DFT results

crystal; system; method; remark; mean QTAIM charge of the cations in cation plane 1 from the surface (top and bottom averaged) [e]; mean QTAIM charge of the cations in cation plane 2 from the surface (top and bottom averaged) [e]; mean QTAIM charge of the cations in cation plane 3 from the surface (top and bottom averaged) [e]
a free-standing (101) film of 6 cation layers cut from tetragonal (P42/nmc) Hf0.5Zr0.5O2; indexed on a 3.6 × 3.6 × 5.2 Å cell, Hf and Zr in alternate planes, bare; r2SCAN+rVV10; not checked against measurements; 2.67; 2.69; 2.69